First-principles data

compound, space group, theory, median optical transition energy E_med [eV]
Pb3CdS4, P-43m, TASK, 5.874